Relaxed structures from a DFT study of Al(CH3CH(CH2)CH3)3 adsorbed on Al/Ni-terminated NiAl(110) precovered with 1.2 acac per nm²

They can include metastable forms and reference structures, such as a clean host or a free molecule. Learned potentials proposed many of the starting structures, and made any amorphous part.

A slab (Al57C22H41Ni56O4), relaxed in rev-vdW-DF2 with the first 56 atoms held:
180
Lattice="14.112 0 0 -4.704 11.6418 0 0 0 27.5" pbc="T T F"
Ni 0 0 6
Ni 7.056 0 6
Al 4.704 0.832 6
Al 11.76 0.832 6
Ni 2.352 1.663 6
Ni 9.408 1.663 6
Al 0 2.495 6
Al 7.056 2.495 6
Ni 4.704 3.326 6
Ni 11.76 3.326 6
Al 2.352 4.158 6
Al 9.408 4.158 6
Ni 0 4.989 6
Ni 7.056 4.989 6
Al -2.352 5.821 6
Al 4.704 5.821 6
Ni 2.352 6.652 6
Ni 9.408 6.652 6
Al 0 7.484 6
Al 7.056 7.484 6
Ni -2.352 8.316 6
Ni 4.704 8.316 6
Al 2.352 9.147 6
Al 9.408 9.147 6
Ni 0 9.979 6
Ni 7.056 9.979 6
Al -2.352 10.81 6
Al 4.704 10.81 6
Ni 3.528 0 8.037
Ni 10.584 0 8.037
Al 1.176 0.832 8.037
Al 8.232 0.832 8.037
Ni 5.88 1.663 8.037
Ni 12.936 1.663 8.037
Al 3.528 2.495 8.037
Al 10.584 2.495 8.037
Ni 1.176 3.326 8.037
Ni 8.232 3.326 8.037
Al -1.176 4.158 8.037
Al 5.88 4.158 8.037
Ni 3.528 4.989 8.037
Ni 10.584 4.989 8.037
Al 1.176 5.821 8.037
Al 8.232 5.821 8.037
Ni -1.176 6.652 8.037
Ni 5.88 6.652 8.037
Al 3.528 7.484 8.037
Al 10.584 7.484 8.037
Ni 1.176 8.316 8.037
Ni 8.232 8.316 8.037
Al -1.176 9.147 8.037
Al 5.88 9.147 8.037
Ni -3.528 9.979 8.037
Ni 3.528 9.979 8.037
Al 1.176 10.81 8.037
Al 8.232 10.81 8.037
Ni 2.384 1.672 9.997
Ni 4.701 3.314 10.006
Al 4.686 5.803 10.032
Ni 9.389 6.659 10.027
Ni -2.356 8.318 10.021
Ni 4.671 8.321 10.022
Al 9.412 9.162 10.025
Ni 7.061 9.992 10.047
Al -2.335 10.805 10.05
Al 4.687 10.797 10.042
Al 4.721 0.832 10.055
Al 11.797 0.823 10.07
Ni 9.425 1.673 10.076
Al 0.015 2.496 10.053
Al 7.092 2.508 10.098
Ni 11.772 3.326 10.101
Al 9.41 4.149 10.111
Al 2.343 4.157 10.061
Ni -0.021 4.994 10.059
Al 11.742 5.818 10.083
Ni 2.318 6.641 10.05
Al -0.011 7.49 10.053
Al 7.035 7.494 10.059
Al 2.333 9.141 10.062
Ni 0.026 9.995 10.099
Ni -4.689 11.625 10.052
Ni 2.336 11.618 10.094
Ni 7.099 5.006 10.164
Ni 5.793 6.637 11.927
Ni 8.224 8.434 11.918
Ni 5.92 11.551 11.936
Ni 5.879 1.636 11.963
Ni 13.096 1.565 11.95
Ni 1.188 3.332 11.989
Ni 3.497 4.989 11.98
Ni 10.388 5.239 12.027
Ni -1.159 6.67 11.979
Ni 1.148 8.317 11.992
Ni 3.48 9.926 12.027
Ni -3.603 10.034 11.964
Ni -1.119 11.629 11.966
Al 1.309 0.83 12.088
Al 8.259 0.773 12.129
Al 5.827 4.122 12.105
Al -1.22 9.146 12.149
Al 5.833 9.106 12.148
Al 10.683 2.365 12.158
Al 3.546 2.496 12.194
Ni 8.319 3.263 12.182
Al -1.207 4.136 12.227
Al 1.145 5.813 12.223
Al 3.495 7.475 12.162
Al 10.563 7.6 12.164
Al 8.142 6.045 12.376
Al 1.184 10.807 12.598
Al 8.179 10.74 12.883
O 11.562 3.449 13.476
C 10.519 4.439 13.82
O 13.084 0.703 13.935
C 9.275 3.643 14.083
O 7.851 5.566 14.123
H -1.059 11.256 14.26
C 8.042 4.27 14.365
Al 3.084 9.87 14.44
H 3.886 6.751 14.48
O 8.113 9.806 14.516
H 9.436 2.694 14.621
H 6.068 0.573 14.693
C 1.06 11.152 14.73
H 0.595 2.656 14.782
H -2.187 5.781 14.79
H 8.87 0.56 14.946
H -0.537 8.879 14.936
H 5.319 10.889 14.943
H 5.997 3.903 14.961
C 10.977 5.265 15.007
C 13.648 0.841 15.107
H 10.217 6.023 15.245
H 1.71 7.81 15.159
C -0.422 11.056 15.154
H 7.118 2.539 15.287
C 7.021 3.631 15.262
C 4.326 11.178 15.344
H 5.485 8.411 15.419
C -0.117 2.228 15.516
H -1.02 2.859 15.464
C 3.727 7.103 15.526
C 2.676 8.223 15.509
C 8.744 10.084 15.609
H 1.614 10.751 15.609
C -0.782 9.665 15.671
H 4.132 1.503 15.77
H 11.113 4.614 15.894
H 2.303 5.49 15.89
H -1.859 9.596 15.894
C 9.202 11.375 15.919
H 5.838 6.769 15.981
C 5.092 7.579 16.028
H 9.725 8.271 16.09
C 3.934 0.499 16.178
H 7.173 4.024 16.285
H 3.99 5.059 16.273
C 3.248 5.875 16.306
H 2.867 0.448 16.452
H 0.319 2.268 16.521
C 8.963 8.933 16.538
H 8.04 8.339 16.62
H 2.498 8.553 16.555
H -0.222 9.435 16.594
C 4.366 11.215 16.887
H -4.427 11.54 16.881
H 10.9 0.749 17.007
H 4.529 0.38 17.099
H 7.105 0.534 17.108
H 5.022 7.93 17.073
H 6.461 10.634 17.06
H 8.489 1.649 17.163
H 4.032 10.237 17.283
H 3.072 6.133 17.364
C 5.794 11.44 17.398
C 8.141 0.646 17.463
H 9.305 9.25 17.531
H 5.832 11.478 18.5
H 8.127 0.612 18.563

A slab (Al57C22H41Ni56O4), relaxed in rev-vdW-DF2 with the first 56 atoms held:
180
Lattice="14.112 0 0 -4.704 11.6418 0 0 0 35" pbc="T T F"
Ni 0 0 6
Ni 7.056 0 6
Al 4.704 0.832 6
Al 11.76 0.832 6
Ni 2.352 1.663 6
Ni 9.408 1.663 6
Al 0 2.495 6
Al 7.056 2.495 6
Ni 4.704 3.326 6
Ni 11.76 3.326 6
Al 2.352 4.158 6
Al 9.408 4.158 6
Ni 0 4.989 6
Ni 7.056 4.989 6
Al -2.352 5.821 6
Al 4.704 5.821 6
Ni 2.352 6.652 6
Ni 9.408 6.652 6
Al 0 7.484 6
Al 7.056 7.484 6
Ni -2.352 8.316 6
Ni 4.704 8.316 6
Al 2.352 9.147 6
Al 9.408 9.147 6
Ni 0 9.979 6
Ni 7.056 9.979 6
Al -2.352 10.81 6
Al 4.704 10.81 6
Ni 3.528 0 8.037
Ni 10.584 0 8.037
Al 1.176 0.832 8.037
Al 8.232 0.832 8.037
Ni 5.88 1.663 8.037
Ni 12.936 1.663 8.037
Al 3.528 2.495 8.037
Al 10.584 2.495 8.037
Ni 1.176 3.326 8.037
Ni 8.232 3.326 8.037
Al -1.176 4.158 8.037
Al 5.88 4.158 8.037
Ni 3.528 4.989 8.037
Ni 10.584 4.989 8.037
Al 1.176 5.821 8.037
Al 8.232 5.821 8.037
Ni -1.176 6.652 8.037
Ni 5.88 6.652 8.037
Al 3.528 7.484 8.037
Al 10.584 7.484 8.037
Ni 1.176 8.316 8.037
Ni 8.232 8.316 8.037
Al -1.176 9.147 8.037
Al 5.88 9.147 8.037
Ni -3.528 9.979 8.037
Ni 3.528 9.979 8.037
Al 1.176 10.81 8.037
Al 8.232 10.81 8.037
Ni 9.415 1.665 10.04
Al 7.075 2.507 10.039
Ni 11.753 3.324 10.037
Ni -0.01 4.991 10.014
Ni 7.062 4.993 10.038
Ni 9.403 6.646 10.037
Ni 2.361 6.651 10.017
Ni 4.712 8.317 10.038
Al 9.39 9.133 10.04
Ni 7.05 9.974 10.039
Al -2.365 10.801 10.046
Ni 0.001 0.006 10.059
Al 4.716 0.84 10.057
Al 11.754 0.824 10.057
Ni 2.346 1.673 10.119
Al -0.007 2.489 10.059
Ni 4.698 3.328 10.06
Al 2.357 4.163 10.061
Al 9.409 4.157 10.072
Al 4.716 5.829 10.058
Al 11.75 5.813 10.058
Al -0.002 7.478 10.063
Al 7.056 7.482 10.072
Ni -2.343 8.315 10.071
Al 2.359 9.15 10.06
Ni 0.004 9.973 10.133
Al 4.711 10.816 10.059
Ni 2.35 11.636 10.066
Ni 5.927 1.695 11.927
Ni 1.168 3.33 11.935
Ni 1.187 8.304 11.945
Ni -3.563 9.952 11.923
Ni -1.191 11.635 11.893
Ni 12.917 1.657 11.961
Ni 8.232 3.323 11.993
Ni 3.541 5.014 11.958
Ni 10.589 4.98 11.996
Ni -1.183 6.625 11.959
Ni 5.878 6.657 11.997
Ni 8.236 8.312 11.993
Ni 3.548 9.979 11.964
Ni 5.885 11.64 11.993
Al 8.256 0.836 12.179
Al 10.586 2.492 12.197
Al -1.167 4.146 12.189
Al 5.897 4.173 12.173
Al 1.177 5.816 12.181
Al 8.233 5.818 12.196
Al 3.523 7.49 12.191
Al 10.569 7.461 12.172
Al 5.884 9.145 12.198
Al 8.218 10.797 12.172
Al 1.163 0.804 12.394
Al 3.56 2.501 12.364
Al -1.192 9.12 12.375
Al 1.205 10.82 12.374
O 1.152 0.82 14.237
O 3.461 2.46 14.197
O -1.217 9.215 14.199
O 1.053 10.882 14.19
H 6.009 1.691 15.138
H 3.611 4.976 15.1
C 2.912 2.987 15.236
H -3.616 9.705 15.223
C 0.501 11.379 15.241
H 12.886 1.435 15.27
C 0.885 1.514 15.286
C -1.508 9.887 15.256
C 1.703 2.539 15.786
C 3.635 4.151 15.839
C -0.71 10.917 15.774
C 5.939 0.875 15.882
C -2.79 9.505 15.931
C -0.407 1.18 15.968
H 4.697 3.9 15.986
H 13.638 0.095 16.14
H 6.973 0.569 16.109
H -2.8 8.422 16.125
H 1.357 3.047 16.686
H -1.067 11.405 16.68
H 5.449 1.239 16.793
H 3.193 4.491 16.784
H -0.548 1.721 16.912
H -2.959 10.057 16.864
H 5.35 3.104 18.508
H 2.332 8.46 19.152
H 5.618 1.608 19.442
H 3.988 2.328 19.352
C 5.062 2.56 19.423
H 3.359 7.052 19.488
H 4.04 8.691 19.594
H 4.837 5.315 19.778
C 3.143 8.087 19.796
H 7.182 4.31 19.875
H 3.479 4.486 20.502
H 7.461 2.778 20.734
C 5.365 3.412 20.661
C 6.866 3.704 20.741
C 4.551 4.717 20.667
H 0.657 7.597 20.931
H 1.724 6.226 21.3
C 2.748 8.151 21.274
H 5.085 2.815 21.549
C 1.517 7.283 21.543
H 2.46 9.2 21.488
H 7.126 4.263 21.654
H 4.773 8.436 22.014
Al 4.634 5.918 22.246
C 3.91 7.766 22.208
H 1.216 7.331 22.601
H 3.622 7.991 23.254
H 3.453 3.545 23.407
H 5.93 3.291 23.568
C 5.492 5.372 23.948
H 6.554 5.687 23.92
C 5.409 3.886 24.34
C 3.951 3.417 24.384
H 3.871 2.353 24.655
H 5.045 5.98 24.761
H 3.381 3.997 25.129
H 7.156 3.913 25.65
C 6.1 3.607 25.678
H 6.063 2.537 25.939
H 5.61 4.17 26.49

A slab (Al57C22H41Ni56O4), relaxed in rev-vdW-DF2 with the first 56 atoms held:
180
Lattice="14.112 0 0 -4.704 11.6418 0 0 0 35" pbc="T T F"
Ni 0 0 6
Ni 7.056 0 6
Al 4.704 0.832 6
Al 11.76 0.832 6
Ni 2.352 1.663 6
Ni 9.408 1.663 6
Al 0 2.495 6
Al 7.056 2.495 6
Ni 4.704 3.326 6
Ni 11.76 3.326 6
Al 2.352 4.158 6
Al 9.408 4.158 6
Ni 0 4.989 6
Ni 7.056 4.989 6
Al -2.352 5.821 6
Al 4.704 5.821 6
Ni 2.352 6.652 6
Ni 9.408 6.652 6
Al 0 7.484 6
Al 7.056 7.484 6
Ni -2.352 8.316 6
Ni 4.704 8.316 6
Al 2.352 9.147 6
Al 9.408 9.147 6
Ni 0 9.979 6
Ni 7.056 9.979 6
Al -2.352 10.81 6
Al 4.704 10.81 6
Ni 3.528 0 8.037
Ni 10.584 0 8.037
Al 1.176 0.832 8.037
Al 8.232 0.832 8.037
Ni 5.88 1.663 8.037
Ni 12.936 1.663 8.037
Al 3.528 2.495 8.037
Al 10.584 2.495 8.037
Ni 1.176 3.326 8.037
Ni 8.232 3.326 8.037
Al -1.176 4.158 8.037
Al 5.88 4.158 8.037
Ni 3.528 4.989 8.037
Ni 10.584 4.989 8.037
Al 1.176 5.821 8.037
Al 8.232 5.821 8.037
Ni -1.176 6.652 8.037
Ni 5.88 6.652 8.037
Al 3.528 7.484 8.037
Al 10.584 7.484 8.037
Ni 1.176 8.316 8.037
Ni 8.232 8.316 8.037
Al -1.176 9.147 8.037
Al 5.88 9.147 8.037
Ni -3.528 9.979 8.037
Ni 3.528 9.979 8.037
Al 1.176 10.81 8.037
Al 8.232 10.81 8.037
Ni 9.415 1.665 10.04
Al 7.074 2.506 10.041
Ni 11.753 3.324 10.036
Ni -0.009 4.992 10.014
Ni 7.062 4.992 10.04
Ni 9.404 6.646 10.038
Ni 2.361 6.651 10.017
Ni 4.713 8.317 10.039
Al 9.391 9.132 10.039
Ni 7.05 9.973 10.039
Ni 0.004 0.007 10.068
Al 4.716 0.839 10.052
Al 11.753 0.823 10.057
Ni 2.347 1.671 10.124
Al -0.007 2.49 10.059
Ni 4.695 3.327 10.067
Al 2.357 4.162 10.062
Al 9.409 4.157 10.072
Al 4.716 5.828 10.056
Al 11.751 5.813 10.06
Al -0.002 7.479 10.063
Al 7.057 7.481 10.073
Ni -2.341 8.316 10.071
Al 2.359 9.149 10.062
Ni 0.004 9.971 10.132
Al -2.363 10.8 10.052
Al 4.711 10.815 10.059
Ni 2.351 11.635 10.067
Ni 5.92 1.688 11.929
Ni 1.165 3.333 11.937
Ni 1.182 8.304 11.947
Ni -3.564 9.943 11.926
Ni -1.173 11.634 11.896
Ni 12.914 1.656 11.96
Ni 8.233 3.322 11.993
Ni 3.544 5.015 11.959
Ni 10.591 4.979 11.997
Ni -1.182 6.629 11.963
Ni 5.878 6.655 11.997
Ni 8.237 8.311 11.994
Ni 3.548 9.98 11.965
Ni 5.884 11.64 11.993
Al 8.256 0.836 12.178
Al 10.587 2.493 12.198
Al -1.166 4.145 12.193
Al 5.897 4.169 12.176
Al 1.177 5.818 12.183
Al 8.233 5.816 12.197
Al 3.521 7.493 12.19
Al 10.57 7.461 12.177
Al 5.883 9.144 12.199
Al 8.217 10.794 12.174
Al 1.167 0.798 12.384
Al 3.56 2.5 12.371
Al -1.193 9.124 12.401
Al 1.205 10.818 12.389
O 1.151 0.805 14.227
O 3.444 2.469 14.208
O -1.261 9.235 14.224
O 1.045 10.864 14.205
H 3.586 4.983 15.06
H 12.852 1.496 15.185
H 5.921 1.715 15.176
C 2.867 3.006 15.227
C 0.85 1.517 15.256
H -3.633 9.726 15.292
C -1.523 9.907 15.289
C 0.506 11.373 15.257
C 1.647 2.558 15.755
C 3.563 4.186 15.829
C -0.706 10.926 15.801
C 5.956 0.867 15.884
C -0.466 1.204 15.899
H 13.543 0.118 16.044
H 7.015 0.597 16
H 4.613 3.94 16.049
C -2.796 9.536 15.988
H -2.803 8.455 16.201
H 1.272 3.08 16.635
H 3.067 4.56 16.733
H -1.049 11.419 16.712
H 5.535 1.176 16.848
H -0.617 1.733 16.848
H -2.949 10.098 16.918
H 1.383 10.347 18.2
H 8.926 10.579 18.319
H -0.262 8.436 18.401
H 1.241 0.716 18.924
H 8.823 9.077 19.27
H -2.962 9.944 19.288
C 9.02 10.159 19.333
C 1.324 10.497 19.29
H -0.81 10.689 19.347
C -0.316 8.605 19.488
H 1.522 11.559 19.502
H -1.315 8.28 19.826
H 2.13 9.908 19.756
C -0.04 10.069 19.845
C 1.285 0.295 19.941
C -3.711 10.432 19.94
H 0.431 7.949 19.967
H 8.229 10.608 19.956
H 2.284 0.517 20.352
H 0.544 0.831 20.559
H 10.241 8.768 21.331
C -3.578 9.838 21.353
C -0.134 10.299 21.365
H 0.129 11.354 21.592
H 0.662 9.711 21.864
H 9.774 10.307 22.012
Al -1.841 9.919 22.303
H 2.88 0.702 23.799
H 0.465 11.147 24.037
C -1.884 9.563 24.258
H -1.327 8.633 24.481
H -2.935 9.347 24.526
C 2.648 0.381 24.834
H 1.554 0.292 24.919
C 0.163 10.85 25.056
C -1.356 10.698 25.161
H 0.673 9.902 25.291
H 2.978 1.195 25.501
H 0.535 11.62 25.751
H -1.59 10.454 26.216
